Simulation summary

Compound, Space group, Case, Method, Remark, Result
Zn₃MgCa₂, No. 194, "cadmium substituting for magnesium, 1/6 substitution", DFT (r2SCAN), -, DOS within ~0.4 eV of EF 0.494 states/eV per atom
La2PdNiSb2, P-6m2, "(11-20) surface, 6.7 Å film", DFT-PBEsol, -, electron affinity 3.69 eV
(110)-oriented ULaAs₂ surface, No. 123, slab thickness = 11.8 Å, PBEsol+D3(BJ), doubtful: it includes the strain energy of another functional's geometry, surface energy 1.28 J/m2
(11-20)-oriented Ag₆TeO₆ surface, No. 148, slab thickness = 5.1 Å, HSE03, -, VBM depth below vacuum 5.38 eV
VKS₂O₈, No. 148, "neutral sulfur self-interstitial, 36-atom supercell", r²SCAN+D3(BJ), -, net spin magnetisation per cell 6 μB; maximum local spin moment 1.663 μB
Ti₃NbO₈, No. 25, "neutral antisite niobium on the titanium sublattice (site 3 of 3), 24-atom supercell", rev-vdW-DF2, -, DOS within ~0.4 eV of EF 0.527 states/eV per atom
MgZn3Sn2O8, C2/m, "neutral Sn vacancy, 28-atom cell, from the pure elements", DFT (r2SCAN), -, formation energy 10.32 eV
Zn₇MgSeTe₇, No. 8, "neutral tellurium vacancy (site 7 of 7), 32-atom supercell", B3PW91, -, calculated largest energy gap near the Fermi level 2.418 eV; calculated E_LUMO − E_HOMO 2.418 eV
(101)-oriented In₂Zr₄N surface, No. 141, slab thickness = 8.7 Å, DFT (LDA), -, DOS within ~0.2 eV of EF 0.943 states/eV per atom
Zn₃Ti₃N, No. 227, "sulfur substituting for nitrogen, 1/4 substitution", DFT (r2SCAN), -, a-axis length 11.55 angstrom; avg. dopant–NN distance (6 neighbors) 2.330 angstrom; volume change per atom 4.003 %
InSbNb₂O₈, No. 5, -, DFT-PBEsol, -, average volume per atom 12.0 Å^3/atom
Al₂GaSc₂N₅, No. 166, "indium substituting for gallium, 1/4 substitution", hybrid DFT (HSE06), -, calculated largest energy gap near the Fermi level 2.465 eV; calculated E_LUMO − E_HOMO 2.465 eV